- reaction Rh(cod)(Cp)* + O* → Rh(Cp)* + cyclo[CH(O)CH2CH2CHCHCH2CH2CH]* on Rh(211) precovered with 7.9 O per nm², 1.78 nm² cell, cod: 1,5-cyclooctadiene: harmonic transition-state theory on r2SCAN+rVV10//rev-vdW-DF2 (remark: the same calculation in rev-vdW-DF2 missed its lab check on clean surfaces' barriers; the surface itself rearranges; the layer rearranges into a higher form than its reference, and a lower one may exist; an adsorbate's ring lies on the surface, and has nearly left its metal; the barrier may be too high, as the path starts above the reactants' lowest state; the barrier may be too low, as DFT didn't follow the whole path; DFT didn't follow the whole path; the slab's lower magnetic state isn't used; may be too fast, as any rise to the separated fragments isn't counted) base-10 logarithm of the per-site forward rate constant in s⁻¹ at 200 °C and unit coverages -8.8, base-10 logarithm of the per-site forward rate constant in s⁻¹ at 300 °C and unit coverages -4.8, base-10 logarithm of the per-site forward rate constant in s⁻¹ at 400 °C and unit coverages -1.9
- reaction Ru(Me-amd)2(CO)2* → Ru(Me-amd)(CO)2* + Me-amd* on Ru(0001) precovered with 5.7 NH per nm², 1.59 nm² cell, Me-amd: N,N'-dimethylacetamidinate: harmonic transition-state theory on RPBE//rev-vdW-DF2 (remark: may be too fast, as any rise to the separated fragments isn't counted; the reactant is unbound in this method, so this means little) log10 k_fwd (s⁻¹) at 200 °C 7.4, log10 k_fwd (s⁻¹) at 300 °C 8.4, log10 k_fwd (s⁻¹) at 400 °C 9.2
- reaction MoCp2Cl2* → MoCp2Cl* + Cl* on Mo(110) precovered with 11.4 H per nm², surface cell area 1.75 nm²: harmonic transition-state theory on RPBE//rev-vdW-DF2 (remark: an adsorbed state may be short-lived; may be too fast, as any rise to the separated fragments isn't counted) log10 k_fwd (s⁻¹) at 200 °C 13.0, log10 k_fwd (s⁻¹) at 300 °C 13.1, log10 k_fwd (s⁻¹) at 400 °C 13.1
- dissociation of adsorbed CF4 into adsorbed CF3 and F on Ir(100): harmonic transition-state theory on rev-vdW-DF2 (remark: this method missed its lab check on barriers) log10 k_fwd (s⁻¹) at 200 °C -6.9, log10 k_fwd (s⁻¹) at 300 °C -3.3, log10 k_fwd (s⁻¹) at 400 °C -0.8, log10 of the reverse rate coefficient in s⁻¹ per surface site at 300 °C, for unit coverages of the reacting species -6.8, log10 of the reaction probability per incident gas molecule at 300 °C -16.8